Calculated properties

Mg5Ga4Al in P4/mmm
functional: DFT-r2SCAN
absorption of a small sphere in water (400 to 700 nm): 6.7 μm²/μm³
absorption of a small sphere in water (700 to 1350 nm): 2.7 μm²/μm³

orthorhombic Cu3La2Pt in Pmm2
functional: DFT-r2SCAN
width of hyperbolic range: 0.00 eV
mean interband ε2 from 800 to 2500 nm: 38